DFT results

Compound  Case  Method  Remark  Charge state stable throughout the band gap of GaAs [e]
oxygen vacancy (V_O) close to the interface of gallium-terminated GaAs(001) with HfO2  4.4 Å into the amorphous HfO2 from interface 2, the lower cation-terminated (001) face of GaAs against HfO2, at a site bonded to 3 Hf  HISS  one site in one model; shallow levels aren't counted; a lower structure may be missing  2
Ga dangling bond (backed by two As and one O) with Ge in place of the Ga near the interface of Al2O3 on Ga-terminated GaAs(001)  0.7 Å into the GaAs from interface 1, its upper cation-terminated (001) face against Al2O3  TASK  one site in one model; shallow levels aren't counted  0.00